Simulation summary

r2SCAN+rVV10 predicts that monoclinic LiTcO4 (P21/c, no. 14) has a B0 of 27 GPa.
DFT-r2SCAN gives the (210) surface of MgPt (P213) a surface energy per unit area of 1.25 J m-2.
r2SCAN+U predicts that double perovskite Tb2NiMnO6 has an E_form of -2.89 eV atom⁻¹.
DFT-HSE06 gives rhombohedral Li3V5O8 (R-3m, no. 166) a maximum local moment m_max of 2.09 Bohr magnetons, a magnetic polarization J of 0.16 T and an energetic preference for ferromagnetism over the lowest-lying alternative ordering of -125 meV per magnetic atom.